Within SevenNet-l3i5 (machine-learned potential), hexagonal BaGeTeO6 (P-6c2, No. 188) is found to have an incompressibility of 90 GPa.
Within PBEsol, tetragonal BeZn2CdSe4 (P-42m, No. 111) (in the unit cell of BeZn2CdS4) is found to have a lowest q = 0 optical phonon frequency ν_opt (minus sign if imaginary) of 25.32 cm⁻¹, an orientationally averaged electronic relative permittivity εr,∞ of 7.139, a polarization-averaged long-wavelength refractive index of 2.672 and a linear birefringence (e-ray index minus o-ray index) of -0.015.